According to GFN1-xTB (tight binding), rhombohedral Sn6SiGe3 [R3m] (remark: doubtful: it includes the strain energy of another functional's geometry) has an energy of mixing from Sn3Ge2 and Sn3Si2 in the R3m structure of -31.20 meV/atom.